Q: What does G0W0@ωB97X-D3(BJ)//ωB97X-D3(BJ) give for gaseous Ge(OH)(dmamp) (name: (1-dimethylamino-2-methyl-2-propoxo)(hydroxo)germanium) (remark: not checked against measurements)?
A: The BE of occupied level 26 (levels counted from the highest, degeneracies grouped) is 29.3 eV and the BE of occupied level 27 (levels counted from the highest, degeneracies grouped) is 30.1 eV.

Q: What does G0W0@ωB97X-D3(BJ)//ωB97X-D3(BJ) give for gaseous InCl2(dmae) (name: dichloro(2-dimethylaminoethoxo)indium) (remark: not checked against measurements)?
A: The BE of occupied level 26 (levels counted from the highest, degeneracies grouped) is 29.8 eV and the BE of occupied level 27 (levels counted from the highest, degeneracies grouped) is 30.5 eV.